Simulation summary

Within r2SCAN+rVV10, 2L ZnI2 (CdI2-type) in antiparallel AbC AcB stacking (sites lettered from the bottom, anions in capitals) (remark: rough, as the fitted sliding curve is poor) is found to have a rigid-layer shear (C) mode frequency of 11.7 1/cm.
Within optB86b-vdW, a bilayer of PtSSe (Se-Pt-S from the bottom) on PtSSe (S-Pt-Se from the bottom) in AbC AbC stacking (sites lettered from the bottom, anions in capitals) (remark: not checked against measurements) is found to have a rigid-layer shear (C) mode frequency of 20.6 1/cm and an ω_LBM (rigid layers) of 22.6 1/cm.